When a Zn atom (bonded to 4 O; 3.96 Å from the defect) at an O vacancy holding two H (charge 0; as two H on metals; the missing O was bonded to 4 Zn; nearest metals Zn at 1.6 Å, Zn at 2.1 Å, Zn at 2.1 Å, Zn at 2.7 Å and Zn at 3.5 Å) in amorphous oxide of Ga and Zn in the atomic ratio 1:5 is calculated with r2SCAN meta-GGA (remark: not checked against measurements; a learned potential made the glass; includes a lasting rearrangement of the glass; with the core hole its sign may differ), the initial-state Zn 1s core-level shift (CLS) from the mean Zn binding energy in the defect-free film is 0.26 eV and the defect-induced initial-state shift in the Zn 1s binding energy of the same atom is -0.19 eV.
We ran r2SCAN meta-GGA on a Zn atom (bonded to 4 O; 3.50 Å from the defect) at an O vacancy holding one H (charge -1; as H on metal; the missing O was bonded to 4 Zn; nearest metals Zn at 1.7 Å, Zn at 1.8 Å, Zn at 1.9 Å, Zn at 2.1 Å and Zn at 3.2 Å) in amorphous oxide of In and Zn in the atomic ratio 1:5 (remark: not checked against measurements; a learned potential made the glass; it may ionize in a larger cell; metals trap two of the electrons, and in HSE06 such forms are almost never as stable as charge +1; without the cell's charged background, about 0.2 eV higher per unit of positive charge; with the core hole its sign may differ) and found that its initial-state Zn 1s core-level shift (CLS) from the mean Zn binding energy in the defect-free film is -0.14 eV and its defect-induced initial-state shift in the Zn 1s binding energy of the same atom is -0.01 eV.
We ran r2SCAN meta-GGA on a Zn atom (bonded to 4 O; 2.60 Å from the defect) at interstitial H (charge -1; as H on metal; nearest metals Ga at 1.6 Å, Zn at 2.6 Å, Ga at 2.8 Å, Zn at 2.9 Å and In at 3.0 Å) in amorphous oxide with a metal composition of In:Ga:Zn = 1:2:1 (remark: not checked against measurements; a learned potential made the glass; usually not the lowest form at this charge; includes a lasting rearrangement of the glass; without the cell's charged background, about 0.2 eV higher per unit of positive charge; with the core hole its sign may differ) and found that its initial-state Zn 1s core-level shift (CLS) from the mean Zn binding energy in the defect-free film is -0.29 eV and its defect-induced initial-state shift in the Zn 1s binding energy of the same atom is -0.08 eV.
We ran r2SCAN meta-GGA on a Zn atom (bonded to 3 O; to 4 O without the defect; 1.82 Å from the defect) at an O vacancy with one H 2.4 Å away (charge -1; as H on metal; the missing O was bonded to 1 In and 3 Zn; the metals nearest to the vacant site are In at 1.7 Å, Zn at 1.8 Å, Zn at 2.0 Å, Zn at 2.3 Å and In at 3.3 Å) in amorphous oxide of In and Zn in the atomic ratio 1:3 (remark: not checked against measurements; a learned potential made the glass; it may ionize in a larger cell; metals trap two of the electrons, and in HSE06 such forms are almost never as stable as charge +1; without the cell's charged background, about 0.2 eV higher per unit of positive charge; with the core hole its sign may differ) and found that its initial-state Zn 1s core-level shift (CLS) from the mean Zn binding energy in the defect-free film is 0.46 eV and its defect-induced initial-state shift in the Zn 1s binding energy of the same atom is 0.62 eV.